First-principles data

Crystal, Case, Functional, Shortest B-Co distance from the solute [Å], Shortest B-Si distance from the solute [Å], Bader charge of the B solute [e], Voronoi volume of the B solute [Å³]
B substituting for Si at the Σ9 (221)[1-10] symmetric tilt grain boundary in fluorite CoSi2, "most stable site, one solute atom per 1.27 nm²", r2SCAN, 1.96, 2.09, -0.66, 11.2